Computed values

InP:Mn (F-43m, N_Mn = 6.1×10²⁰ cm⁻³, 3.12% of In sites), supercell with periodic neutral dopants, lattice constants from r2SCAN+rVV10 for the undoped host, -43m site, no spin-orbit by TASK on r2SCAN geometries (remark: not checked against measurements) → root-mean-square matrix element for hole scattering by dopants, multiplied by the cell volume, at wavevector transfer 0.53 Å⁻¹ and 0.23 eV from the band edge 100 eV Å³
cubic BN (F-43m) with Mg on 6.25% of the B sites (5.3×10²¹ cm⁻³), periodic array of neutral dopants, at the undoped r2SCAN lattice, no spin-orbit coupling by r²SCAN (remark: not checked against measurements) → root-mean-square matrix element for hole scattering by dopants, multiplied by the cell volume, at wavevector transfer 1.23 Å⁻¹ and 0.47 eV from the band edge 62 eV Å³
GaSb (F-43m) with 6.25% of the Ga atoms replaced by Zn (1.1×10²¹ cm⁻³), periodic impurity array (q = 0), undoped r2SCAN+rVV10 latt. params., w/o SOC by HSE06 on r2SCAN geometries (remark: not checked against measurements) → root-mean-square matrix element for hole scattering by dopants, multiplied by the cell volume, at wavevector transfer 0.73 Å⁻¹ and 0.32 eV from the band edge 63 eV Å³